First-principles data

DFT-HSE06 gives V_O near the Al2O3/GaN(0001) interface (Al2O3/GaN interface #2 (N-polar, (000-1)), 3.8 Å on the amorphous Al2O3 side, bonded to 4 Al) (remark: one site in one model; one charge is only metastable; the glass itself may hold the carrier; not converged with the cell's size; a lower structure may be missing; this method missed its lab check) a defect level (+2/0) above E_V of a-Al2O3 of 4.41 eV and a depth of the (+2/0) defect level below the conduction band edge of amorphous Al2O3 of 1.02 eV. TASK predicts that an O vacancy near the interface of amorphous Al2O3 on amorphous SiO2 (3.0 Å into the amorphous SiO2 from interface 2, at a site bonded to 2 Si) (remark: one site in one model; a metastable level in HSE06; the same calculation in HSE06 missed its lab check) has a defect level (+1/0) above E_V of a-Al2O3 of 1.12 eV.